Calculated properties

- TaWC2 [P4/mmm]: DFT (PBEsol) density of states within about 0.2 eV of the Fermi energy 0.394 states/eV per atom, average band velocity magnitude at E$_F$ 8.393 10⁵ m/s, shear modulus (VRH average) 216.6 GPa, polycrystalline Young's modulus (Hill) 543.0 GPa, C11 642.3 GPa, C12 350.9 GPa
- B27 titanium monosilicide, +3% biaxial strain in the (100) plane: MACE-MPA-0 (machine-learned potential) strain energy E$_s$ 18.22 meV/atom, average in-plane stress (tensile positive) 6.517 GPa
- Ti$_3$ZrSi$_4$ [Pmmm, No. 47]: PET-OMAD-S (machine-learned potential) (remark: without LO-TO splitting) highest phonon wavenumber at q = 0 (without LO–TO splitting) 376 cm⁻¹
- scheelite SrWO4 [I41/a], -4.5% biaxial strain in the (001) plane: HSE06@PBE computed minimum direct band gap 6.389 eV
- BiVS$_4$ [P-6m2, No. 187], +1.2% uniaxial strain along [1-100]: PBE+D3(BJ) magnetic moment per atom 0.12 μ_B/atom
- KNbO3 [P4mm], +2.25% biaxial strain in the (001) plane, other dimensions held: MACE-MPA-0 (machine-learned potential) strain energy E$_s$ 15.12 meV/atom, average in-plane stress (tensile positive) 7.478 GPa
- Ge$_5$SiN$_8$ [F-43m, No. 216]: DFT (PBE) computed energy gap 1.91 eV
- SrMg$_2$ [Cmcm, No. 63]: PET-OMAD-S (machine-learned potential) E − E(P63/mmc) 75.70 meV/atom
- CoRu$_2$Cu [P-6m2, No. 187]: DFT (PBE) magnetic moment per atom 0.31 μ_B/atom
- Pd$_2$InAs [Pmn2$_1$, No. 31]: PET-OMat-S (machine-learned potential) volume per atom 18.3 Å3/atom
- barium vanadium trisulfide [P6$_3$/mmc, No. 194]: DFT (PBEsol) lattice parameter along the a axis 6.584 angstrom, unit cell dimension c 5.571 angstrom, density ρ 4.516 g/cc, average nearest-neighbor distance ⟨d$_{NN}$⟩ 2.539 angstrom [expt.: a = 6.72, c = 5.61 Å (hexagonal, 298 K), density 4.28 g/cm³ (hexagonal, X-ray diffraction)]
- α-quartz silicon(IV) oxide [P3$_2$21, No. 154], -2% uniaxial strain along [0001]: DFT (PBEsol) avg. transverse strain ε$_T$ 0.286 %